NH2* → NH* + H* over Ru(10-15) with a NH precoverage of 8.9 per nm² (1.35 nm² surface supercell) was studied in harmonic transition-state theory on RPBE//rev-vdW-DF2 (remark: the layer rearranges into a higher form than its reference, and a lower one may exist), where its common logarithm of the rate constant of the back reaction in s⁻¹ per site, at 300 °C and unit coverages equals 9.1.
Within PBEsol, a single Zr adatom on the clean (0001) surface of α-quartz SiO2, reconstructed into siloxane bridges (remark: the same calculation in r2SCAN+rVV10 missed its lab check on metal adatoms) is found to have an adatom binding energy relative to the free atom (negative = bound) of -0.491 eV.
Within PBEsol, an isolated W adatom on Zr(0001) (remark: functionals disagree on its spin) is found to have an adatom–Zr bond length (shortest) at the lowest-barrier diffusion transition state of 2.44 Å, an elevation above the unadsorbed surface's outermost atom at the activated state of the easiest hop of 1.57 Å and an abs(ms) of the adatom from Hirshfeld partitioning, saddle point of the lowest-barrier hop of 0.00 Bohr magnetons.
A C-on-N substitution (C_N) in beta-Si3N4 (C on N(2c, C3 axis), +1 charge state, relaxed off the lattice site) was studied in r2SCAN, where its minimum carbon–nitrogen separation within the combined coordination environment of C and its starting site equals 1.74 Å, its longitudinal spring constant between carbon and its nearest nitrogen atom among the neighbors of its relaxed and initial positions equals 0.0 eV/Å², its length of each of the 3 shortest C–Si contacts, counting neighbors of C and of its unrelaxed position equals 1.90 Å and its C–Si bond-stretching force constant k (3 closest Si among the neighbours of C and of its original site) equals 11.0 eV/Å².
The recoil ejection of Ge from the surface of initially bare Ge(100), with buckled dimers (p(2×2)), then modified (added O: 1.6 per nm²) (kick along the outward normal to the Ge atom, which has 3 Ge-Ge and 2 Ge-O bonds to the surface and lies 0.82 Å below the highest atom, 1.28 nm² cell at 0 K) was studied in r2SCAN (remark: Bader's method divides the host's own bonds unreliably), where its Bader partial charge on the recoil germanium atom before it is kicked equals 0.91 e and its avg. Bader charge (bonded Ge neighbors, pre-kick) equals 0.33 e.
Hf migration by the vacancy mechanism in Ta (space group Im-3m) (on Ta's site, paired with a vacancy of Ta) was studied in PBEsol on r2SCAN geometries (remark: the same calculation in r2SCAN missed its lab check on differences between solutes), where its diffusion activation energy at the equilibrium vacancy concentration equals 3.69 eV and its Ea for diffusion at constant cv equals 0.41 eV.
Within r2SCAN + transition-state theory, interstitial hydrogen in amorphous indium gallium zinc oxide (In:Ga:Zn = 1:1:4) (realization no. 1 of the 156-atom cell) (remark: a learned potential made the glass; the activation energy is too high, to judge by measurements) is found to have a log10 D0 (cm²/s), q = +1, 100–400 °C of -1.6.
The recoil ejection of SiH3 from the surface of H-terminated Si(100)-(2×1) (one H per dimer atom) after addition of 5.1 HCl per nm² (single trajectory, recoil energy 4.047 eV, whole SiH3 group kicked along the outward surface normal, 1 Si–Si bond to the surface, group's Si atom 2.39 Å below the topmost atom, 1.18 nm² cell, 0 K) was studied in r2SCAN molecular dynamics, where its largest substrate-atom displacement u_max at the instant the emitted SiH3 gets clear equals 1.01 Å.
Within LC-ωPBE-D3(BJ)/SMD//B3LYP-D4, the aqueous reaction HOCl + [SiH2(OH)(BH3)]⁻ → HCl + [SiH2(OH)(OBH3)]⁻ (undissociated molecules at 1 mol/L in pure water, no explicit solvent) (remark: checked against only a few measurements; continuum solvation is poor at so high a charge) is found to have a Gibbs free energy of reaction at 25 °C of -388.1 kJ mol⁻¹.
Within HSE06, a B-on-Mg substitution adjacent to a Ga-on-Mg substitution (B_Mg–Ga_Mg) in periclase (MgO) (global-minimum configuration found for each charge state) (remark: not checked against measurements) is found to have a relaxation volume of the defect with charge 0 of 14.1 Å3, a biaxial strain coefficient of the defect formation energy ((001) plane, tensile positive), lowest value over all orientations, charge state 0 of -241 meV/%, a (dE_f/dε_∥)_max over orientations, (001) biaxial strain, tension positive, q = 0 of -117 meV/%, a strain derivative of the defect formation energy for uniaxial stress along [110] (tensile strain positive), charge state 0, minimum over defect orientations of -145 meV/% and a strain derivative of the defect formation energy for uniaxial stress along [110] (tensile strain positive), charge state 0, maximum over defect orientations of 34 meV/%.
A Cl atom (bonded to 3 W of the surface) of the adsorbed product of the step BCl3 → BCl2* + Cl* on bare W(110) surface (adsorption density 0.88 nm⁻²) was studied in r2SCAN ΔSCF on r2SCAN+rVV10 geometries (remark: its lab check passed, but had no case like this; the product may have lower forms), where its Cl 2p3/2 binding energy (referenced to the Fermi level, calibrated to one measured line) equals 199.64 eV.
A Cl-on-O substitution adjacent to a Zn-on-Al substitution (Cl_O–Zn_Al) in sapphire (Al2O3) (charge +1, spin 1/2, about C1 symmetry, nucleus: Zn with 3 O at 1.84 to 1.90 Å and 1 Cl at 2.41 Å, part of the defect, 2.77 Å from the atom with the most spin) was studied in DD-PBE0 on HSE06 geometries (remark: the isotropic part lacks core polarization), where its isotropic hyperfine coupling constant of ⁶⁷Zn equals -3.13 MHz and its axial hyperfine parameter b(⁶⁷Zn) (where A∥ = a + 2b) equals 0.55 MHz.